Computed values

| Formula | Symmetry | System | Method | Theoretical band-gap energy [eV] |
|---|---|---|---|---|
| C11H24Cl6Ga2Te2 | P-1 | - | DD-RSH-CAM | 6.8 |
| CSe2 | Pa-3 | under 2 GPa pressure | rVV10 | 1.8 |
| beta-acetonitrile (C2H3N) | Cmc2_1 | - | PBEsol+D3(BJ) | 6.5 |
| Sn4CuPt3Ba2 | P-4m2 | - | HSE06 | 0.0 |